Calculated properties

Task: estimate the DFT-r2SCAN result for In3Y2SbTe6 in Cm.
Answer: harmonic average of the effective mass of holes over crystal directions 0.283 m0, Voigt–Reuss–Hill shear modulus 12.79 GPa, polycrystalline Young's modulus (Hill) 31.76 GPa, maximum phonon frequency at Γ (simulation cell) 171.7 cm-1, energy relative to the composition-weighted average of InYTe₂ and InSbTe₂ in their R3m forms 4.502 meV atom⁻¹ and ν_H 0.242

Task: estimate the DFT-r2SCAN result for Ti₂Mo in I4/mmm.
Answer: mean atomic volume 16.4 Å^3/atom